Calculated properties

amorphous Al2O3 with 7.2 OH per nm², full inhibitor layer of butylamine (bound by BuNH2 + OH* → C4H10N* + H2O), 1.11 nm² cell, 3.6 molecules per nm² / rev-vdW-DF2//r2SCAN+rVV10 (remark: r2SCAN+rVV10 missed its lab check on layers' densities and losses; one patch of a glass that a learned potential made; some protons have moved; the full layer is unfavourable at 200 °C and 100 Pa; the slab has a lower form) / average ΔE of reaction per molecule 0.07 eV / ΔE_rxn for re-adsorbing the most weakly bound molecule 0.27 eV
clean Mo(110) surface, intact adsorbed tBuCOOH, coverage = 0.89/nm2 / r2SCAN on r2SCAN+rVV10 geometries / work function with the adsorbate present 3.86 eV
orthorhombic nickel silicide (NiSi) [Pnma, no. 62], slip on (001) with slip vector [010], spacing of the two atomic layers either side of the cut: 0.93 Å, lattice constants in the order b < a < c / RPBE on r2SCAN geometries (remark: not checked against measurements) / unstable stacking-fault energy, relaxed only along the normal 1704 mJ/m²
cubic diamond (C), interstitial Zn atom, neutral defects, 1 × 10²⁰ cm⁻³, 300 K, RTA / r2SCAN + T-matrix and Boltzmann transport (remark: this method missed its lab check) / phonon frequency f_50 at 50% of the accumulated κ_ph 4.7 THz / phonon mean-free-path threshold below which 50% of heat conduction occurs 840 nm
solid Sn(C4H10Se)2Cl4 (C4H10Se has SMILES CC[Se]CC), molecular solid crystallizing in P21/c, primitive cell containing 2 formula units / rev-vdW-DF2 / average Sn–Cl bond length 2.477 Å / average Sn–Se bond length 2.748 Å / closest approach of chlorine and hydrogen atoms in different molecules 2.81 Å / closest approach of selenium and hydrogen atoms in different molecules 2.94 Å / closest approach of hydrogen atoms in different molecules 2.32 Å
tetragonal (P42/nmc) phase of ZrO2 doped with Ba on 3.12% of cation sites, with 1.56% of the O sites vacant for charge compensation, cell and ions relaxed to zero stress, single Zr31BaO63 SQS cell / hybrid DFT (HSE06) (remark: not checked against measurements; the tetragonal cell is distorted, and is tetragonal only on average; the cell is held, and may deform if free) / direction-averaged optical permittivity 4.66
gaseous CF3CH2OCF2CHF2⁺, doublet, cation of: 1,1,2,2-tetrafluoroethyl 2,2,2-trifluoroethyl ether / ωB97X-D3(BJ) / unpaired spin population on oxygen from Hirshfeld analysis 0.13 / spin population (Hirshfeld) of the CH moiety 0.34
amorphous In-Ga-Zn oxide (In:Ga:Zn = 3:1:2), In atom (bonded to 6 O; 3.69 Å from the defect) at interstitial H (charge -1; as H on metal; nearest metals Zn at 1.8 Å, In at 1.9 Å, In at 2.8 Å, Zn at 3.1 Å and Ga at 3.3 Å) / DFT (r2SCAN) (remark: such values missed their lab check, which had only other elements; a learned potential made the glass; usually not the lowest form at this charge) / nuclear quadrupole interaction constant C_Q(¹¹⁵In) 96 MHz / EFG asymmetry parameter η 0.86
the gas-phase dissociation nBu⁺ (rearranged) → nPr + CH2⁺, parent molecule: butyl radical / ωB97M-V//ωB97X-D3(BJ) (remark: not checked against measurements) / 0 K dissociation energy 7.53 eV
OH adsorbed on Si(100)-(2×1), with one Cl on each dimer atom, coverage 0.85 per nm², reacted: its O on 2 Si, inserted into a surface bond, and in the surface 1 Si-Si bond opened / rev-vdW-DF2//r2SCAN+rVV10 (remark: not checked against measurements; electrons probably enter the slab's conduction band, so it's sensitive to the cell and method; other products may be lower) / reactive adsorption energy E_ads vs. gas-phase adsorbate (more negative = stronger binding) -2.95 eV
Zn_Si substitutional defect at the (112) symmetric [1-10]-tilt grain boundary in C11b MoSi2, area per solute atom of 0.82 nm² / RPBE (remark: not checked against measurements) / min E_seg vs. substitutional solute in bulk MoSi2 (E_seg < 0: segregation favored) -0.18 eV
B2 AlRu, Al vacancy defect / DFT-PBEsol (remark: not checked against measurements) / Ω_rel -6.1 Å^3 / change in total magnetic moment due to the defect 0.0 Bohr magnetons / rate of change of formation energy with (001) in-plane biaxial tensile strain 88 meV/% / strain derivative of the defect formation energy under uniaxial tension along [100] 30 meV/%
TiAl2 [I41/amd], r2SCAN structure / LAK / ρ₀λ product along a (constant mean free path approximation) 17.0 ×10⁻¹⁶ Ω m² / c-axis ρ₀λ figure of merit in the constant-mean-free-path approximation 37.0 ×10⁻¹⁶ Ω m² / ρλ product (constant mean free path, from the direction-averaged conductivity) 20.8 ×10⁻¹⁶ Ω m²
an isolated pair of neutral Fe and Ta atoms, lowest electronic state found, spin-unrestricted / scalar-relativistic r2SCAN / ⟨S^2⟩ at 0.3 Å separation 8.76 / ⟨S^2⟩ at 0.35 Å separation 8.76 / ⟨S^2⟩ at 0.4 Å separation 8.77 / ⟨S^2⟩ at 0.45 Å separation 3.78 / ⟨S^2⟩ at 0.5 Å separation 3.76 / ⟨S^2⟩ at 0.6 Å separation 3.75
a-Si3N4 with 4.3 NH2/nm² and 4.3 NH/nm², reaction Ru(chd)(CO)3 → Ru(chd)(CO)2* + CO (Ru(chd)(CO)3 = tricarbonyl(1,3-cyclohexadiene)ruthenium) at a full inhibitor layer of acetylacetone (enol) (bound by Hacac + NH2* → C5H7O2* + NH3; 3.4 per nm²), A = 1.16 nm², P = 10 Pa / transition-state theory on HSE06-D3(BJ)//r2SCAN+rVV10 (remark: not checked against measurements; from a constrained structure, not a true saddle; its edge-sharing tetrahedra may be unusually reactive; one patch of a glass that a learned potential made; the final products' energy is unknown; the slab has a lower form; with estimated vibrations) / base-10 logarithm of the per-site net rate in s⁻¹ at 150 °C, assuming no competing reactions -62.1 / base-10 logarithm of the per-site net rate in s⁻¹ at 250 °C, assuming no competing reactions -50.4 / base-10 logarithm of the per-site net rate in s⁻¹ at 350 °C, assuming no competing reactions -42.4
an isolated pair of neutral K and Y atoms, lowest electronic state found, classical scattering by the repulsive part of the potential, by centre-of-mass energy / scalar-relativistic ωB97M-V (remark: not checked against measurements) / diffusion cross section at 100 eV 4.43 Å² / diffusion cross section at 300 eV 2.56 Å² / diffusion cross section at 1000 eV 1.26 Å² / diffusion cross section at 3000 eV 0.599 Å²